Calculated properties

1. OH-terminated m-ZrO2(-111) (4.5 bridging OH nm⁻²), surface Zr atom (bonded to 6 O and H; 1.6 Å below the adsorbate-free surface's top heavy atom; one of 2 alike) beside intact adsorbed SiH4, areal coverage of 0.75 per square nanometer: r2SCAN on r2SCAN+rVV10 geometries (remark: a bond of the surface opens) ground-state Bader charge of Zr 2.62 e, Bader charge of Zr with the core hole (hole charge included) 2.65 e, initial-state ΔBE(Zr 3d5/2) range across like atoms (max − min) 0.13 eV
2. amorphous In-Ga mixed oxide with a molar In-to-Ga ratio of 1:1, O atom (bonded to 2 In and 1 Ga; 3.48 Å from the defect) at an O vacancy (charge +2; the missing O was bonded to 3 Ga; nearest metals Ga at 2.2 Å, Ga at 2.2 Å, Ga at 2.8 Å, Ga at 2.9 Å and Ga at 3.5 Å): r²SCAN (remark: not checked against measurements; a learned potential made the glass; without the cell's charged background, about 0.2 eV higher per unit of positive charge; with the core hole its sign may differ) initial-state ΔBE(O 1s) vs. the O mean in the defect-free film -0.07 eV, initial-state O 1s core-level binding energy shift relative to the same atom in the defect-free structure -0.01 eV
3. CN_ad → C_ad + N_ad on Ni/Si-terminated NiSi(111): r2SCAN+rVV10//rev-vdW-DF2 (remark: the same calculation in rev-vdW-DF2 missed its lab check) reaction barrier measured from the adsorbed reactant 1.59 eV
4. reaction Rh(acac)3* → Rh(acac)2* + acac* on Rh(111) predosed with 5.7 CO per nm², 1.57 nm² cell, acac: acetylacetonate: harmonic transition-state theory on r2SCAN+rVV10//rev-vdW-DF2 (remark: the same calculation in rev-vdW-DF2 missed its lab check on clean surfaces' barriers; the saddle has no imaginary mode on a rigid slab; DFT didn't follow the whole path; the slab's lower magnetic state isn't used; may be too fast, as any rise to the separated fragments isn't counted) base-10 logarithm of the forward reaction rate constant in s⁻¹ at 200 °C -2.4, base-10 logarithm of the forward reaction rate constant in s⁻¹ at 300 °C 0.3, base-10 logarithm of the forward reaction rate constant in s⁻¹ at 400 °C 2.3
5. InP (indium(III) phosphide), P(In)–P(In) pair, charge 0, C1 symmetry, local vibrational mode: the 9th highest of 15 found about its light atoms, mostly of atoms other than the defect's P and P, in a phonon gap: r²SCAN (remark: its lab check passed, but had no case like this; further local modes may be missing) harmonic wavenumber 265 cm^-1
6. protolytic elimination of HCl from Sn(OH)Cl + H2O to form Sn(OH)2 in the gas phase: ωB97X-D3(BJ) length of the newly formed Sn–O bond in the first product 1.98 Å, first-product Mayer bond order for the newly created Sn–O bond 0.94, Hirshfeld charge q(Sn) in the first product 0.51 e, H-Cl distance (new bond, second product) 1.28 Å, Mayer bond order of the second product's new hydrogen–chlorine bond 0.99
7. ruthenocene on clean Pd(111), adsorbed as the whole molecule, 0.95 per square nanometre: r2SCAN+rVV10 (remark: partly dissociated, with a bond stretched by over 18%) deformation energy of the surface 0.20 eV, adsorbate deformation energy 5.60 eV, E_int between the deformed adsorbate and surface -7.51 eV, change in nonlocal dispersion energy on adsorption -1.09 eV
8. α-cristobalite SiO2(101) surface with 4.9 single silanol groups per nm², band of the O-H stretch of hydrogen-bonded OH bonded to Mo (one mode per cell) at the reacting site after the step O-MoOCl3* + H2O → O-MoOCl2(OH)* + HCl (earlier: MoOCl4 binds at O-H and loses Cl as HCl), 1.6 nm² per periodic cell: rev-vdW-DF2 (remark: not checked against measurements; the product may have lower forms) absolute IR intensity A per cell (E-field perpendicular to the surface) 230 km/mol
9. Cr adatom defect on a suspended 1T-HfS2 monolayer: r2SCAN+rVV10 + SOC (remark: such values missed their lab check) (1−/0) acceptor level above the valence band 1.65 eV, (1−/0) acceptor level below the conduction band -0.08 eV, absolute (0/-1) transition level (vacuum level = 0) -4.99 eV
10. BP (space group F-43m) doped with 6.7×10²⁰ cm⁻³ Ge occupying 1.56% of the P sublattice, neutral dopants in a periodic supercell, undoped r2SCAN lattice parameters, without SOC: r²SCAN (remark: not checked against measurements) valence band maximum relative to the Fermi level 0.215 eV, conduction band minimum relative to the Fermi level 1.533 eV
11. C-type yttrium(III) oxide, Al(Y) defect, at the Y site with 6 O neighbors (average distance 2.28 Å), spin moment 2 μB in the +2 charge state and 1 μB in the +1 charge state: HSE06 (remark: such energies were too low in their lab check) vertical transition energy for radiative electron capture, initial charge state +2 3.86 eV
12. O vacancy with 2 La in place of 2 Hf beside it near the interface of amorphous HfO2 on monolayer MoS2, 1.1 Å into the a-HfO2 from interface 1: HISS (remark: one site in one model; the defect moves or rebonds away from this site; a nearby site is lower; a lower state of another sort isn't counted; includes a wider rearrangement of the stack; involves a charge at which the stack's own anions bond to each other; the same calculation in HSE06 missed its lab check) trap level E_t(+2/+1) measured from E_V of the MoS2 monolayer 0.78 eV
13. a-InGaZnO (In:Ga:Zn = 3:2:1), O atom (bonded to 2 In and 1 Ga; 3.70 Å from the defect) at an O vacancy (charge +2; the missing O was bonded to 2 In, 1 Ga and 1 Zn; nearest metals In at 2.3 Å, In at 2.3 Å, Ga at 2.3 Å, Zn at 2.4 Å and Ga at 3.6 Å): HSE06 on r2SCAN geometries (remark: such values missed their lab check; a learned potential made the glass; includes a lasting rearrangement of the glass) ¹⁷O C_Q 3.43 MHz
14. individual Hf atom on the (10-10) surface of Ru: PBEsol closest Ru separation at the diffusion saddle point (lowest-barrier hop) 2.38 Å, saddle-point height over the outermost atom of the clean surface, lowest-energy hopping path 1.52 Å, q_Bader at the saddle point of the easiest hop 1.14 e, magnitude of the adatom's Hirshfeld spin moment at the transition state of the lowest-barrier hop 0.00 Bohr magnetons
15. surface-fluorinated monoclinic HfO2(001) bearing 7.6 bridging fluorine atoms per square nanometer, C atom (bonded to 3 H and N; one of 2 alike) of intact adsorbed SiMe3(NMe2), areal coverage of 0.95 per square nanometer: HSE06 ΔSCF on r2SCAN+rVV10 geometries (remark: its lab check passed, but had no case like this; one of several forms of this termination; the surface is metastable, as it has a lower form) C 1s core ionization energy (relative to the vacuum level of the surface with no adsorbate, calibrated using one experimental peak) 290.97 eV
16. GaN (gallium(III) nitride), Ta(i) defect, net magnetization 1 μB (q = +4), 0 μB (q = +3), metastable geometry for q = +3: HISS (remark: the same atoms are lower as another defect; an unsure charge correction; such values missed their lab check) spectral width of the emission at T = 0 K (e⁻ capture, initial q = +4) 0.32 eV
17. TiN(100) (clean surface), F atom (bonded to C) of intact adsorbed CF, areal coverage of 0.86 per square nanometer: r2SCAN on r2SCAN+rVV10 geometries (remark: at best metastable, as a reacted form is lower) ground-state Bader charge of F -0.70 e, Bader charge of F with the core hole (hole charge included) -0.03 e, ΔN_Bader of the adsorbate (core-hole state minus ground state, overestimates charge transfer) 0.67
18. sapphire (aluminium oxide), C(Al)–H(i) pair, lowest-energy configuration for each charge state: DD-r2SCAN (remark: not checked against measurements) lowest principal elastic dipole moment at charge 0 (positive sign: defect expands the lattice) -4.1 eV, second-largest principal component of the elastic dipole tensor for charge state 0 (positive if the defect expands the lattice) -4.1 eV, largest principal value of the elastic dipole tensor in charge state 0 (positive for lattice expansion) 15.4 eV
19. thermal ALD of RhAl on Al/Rh-terminated RhAl(110) from RhCp(CO)2, then AlH(CH3)2, doses: 10 Pa for 2 s then 100 Pa for 10 s, with 5 s purges: a mean-field microkinetic model on optB88-vdW//rev-vdW-DF2 (worse than guessing on published processes) (remark: this model missed its lab check; the model has no sink for the precursor's carbon, so any that stays limits growth; the cycles deposit an excess of the co-reactant's metal, with solid C favoured; the co-reactant alone keeps depositing its own metal) net per-cycle Rh growth at 300 °C 0.14 atoms/nm²
20. Nb_6 on bare Ge(100)-p(2×2) with tilted (buckled) dimers: r2SCAN+rVV10 (remark: this method missed its lab check; reactions weren't searched for, so a lower one may exist) energy difference E(surface bonds broken) − E(lowest intact form) -1.55 eV
21. hexagonal La2O3 in P-3m1, Sn on La's site, charge 0, spin 1/2, about C3v symmetry, nucleus: La with 7 O at 2.38 to 2.76 Å, 5.33 Å from the atom with the most spin, mean of 3 alike: DD-PBE0 on HSE06 geometries (remark: this charge is never the stable one; the isotropic part lacks core polarization) ¹³⁹La isotropic hyperfine coupling constant 7.81 MHz, anisotropic ¹³⁹La hyperfine coupling constant b (A∥ = a + 2b) 0.17 MHz
22. wurtzite AlN(0001) capacitor with shorted HfN(110) electrodes, 8 cation monolayers, single-domain state, abrupt contacts to rs-HfN strained onto the film: HSE06 band edges on the r2SCAN+rVV10 line-up (remark: this method missed its lab check) n-type Schottky barrier with polarisation pointing away from the interface 2.90 eV, E_C − E_F at the interface that the polarisation points towards 1.77 eV, Φ_p (P pointing away from the interface) 2.73 eV, hole barrier height for polarization directed toward the interface 3.87 eV
23. amorphous In-Zn mixed oxide with a molar In-to-Zn ratio of 1:1, In atom (bonded to 5 O; 3.41 Å from the defect) at an O vacancy (charge 0; the missing O was bonded to 1 In and 2 Zn; nearest metals In at 1.2 Å, Zn at 1.8 Å, Zn at 1.8 Å, In at 3.4 Å and Zn at 3.5 Å): LAK on r2SCAN geometries (remark: such values missed their lab check, which had only other elements; a learned potential made the glass) indium-115 quadrupolar coupling C_Q -147 MHz
24. Cu (copper) in Fm-3m, No. 225, atomic bromine adsorbed on the (100) surface, Br bound to 4 terrace Cu midway between steps, Br–Br spacing 7.6 Å parallel to the steps, which run along [011] between 11.4 Å terraces on non-reconstructed vicinal (9 -1 1): PBEsol (remark: converged only to about 0.04 eV) ΔΦ relative to the clean surface -0.02 eV
25. GaN with 2.08% of anion sites occupied by As, in the layered hexagonal form held flat, Ga48N47As periodic cell, no epitaxial constraint, relaxed lattice: r²SCAN (remark: not checked against measurements) relative energy with respect to the wurtzite phase 495.6 meV per formula unit
26. MgZnO2 in Pmc2_1, No. 26, Ru(Mg) defect, ordered phase of the alloy: G₀W₀@r2SCAN + r2SCAN relaxation energies (remark: less sure for a partly filled d or f shell; an unsure finite-size correction; the host's gap may be too narrow; not converged with the cell's size; not checked against measurements) (2+/3+) triple donor level above the valence band 0.72 eV
27. CdTe (cadmium telluride), Na(Cd)–V(Te) pair, charge +1, atom: Na with 3 Te at 2.95 Å, part of the defect: r²SCAN ground-state Bader charge of Na 0.83 e
28. zinc blende AlN with Be on 8.33% of the cation sites and Si on 8.33% of the cation sites, stress-free, one quasi-random Al40Be4Si4N48 cell: r²SCAN (remark: not checked against measurements) lattice constant a 4.324 Å
29. amorphous Ga-Zn mixed oxide with a molar Ga-to-Zn ratio of 1:2, metal with a share of the trapped electrons at an O vacancy holding one H (charge -1; with two electrons trapped on metals): LAK on r2SCAN geometries (remark: such values missed their lab check; a learned potential made the glass; some sites may ionize in a larger cell; some sites include a lasting rearrangement of the glass; most sites are probably less stable than at charge +1) absolute ⁷¹Ga C_Q (mean of 18 sites where that metal is Ga) 27.1 MHz, minimum absolute ⁷¹Ga quadrupolar coupling constant C_Q among 18 sites where that atom is Ga 15.1 MHz, ⁷¹Ga QCC magnitude (C_Q), max. of 18 sites where the metal is Ga 48.8 MHz, standard deviation (1σ) of the magnitude of the ⁷¹Ga quadrupolar coupling constant C_Q over 18 sites where that atom is Ga 7.7 MHz
30. Si (silicon), Te(Si)–Te(Si) pair, net magnetization 1 μB (q = +1), 0 μB (q = 0): HISS (remark: depends on the cell's size; such values missed their lab check) spectral width of the emission at T = 0 K (e⁻ capture, initial q = +1) 0.03 eV, luminescence band width at 0 K for capture of a hole by the defect with charge 0 0.03 eV
31. (10-14) surface of MnCl2, reaction Mn* + 2 Cl* + 2 CH3SH(g) → Mn vacancy + Mn(SCH3)2(g) + 2 HCl(g) at a top Mn atom (originally bonded to 5 Cl), 1.58 nm² slab cell: RPBE//r2SCAN+rVV10 (remark: r2SCAN+rVV10 missed its lab check on which materials etch) total reaction energy per atom removed 2.42 eV
32. amorphous In-Zn mixed oxide with a molar In-to-Zn ratio of 2:1, O atom (bonded to 4 In; 3.53 Å from the defect) (the lower in coupling of 2 such) at interstitial H (charge +1; as a hydroxyl; nearest metals In at 2.6 Å, In at 2.7 Å, In at 2.8 Å, In at 2.9 Å and In at 3.0 Å): LAK on r2SCAN geometries (remark: such values missed their lab check; a learned potential made the glass) ¹⁷O C_Q 1.10 MHz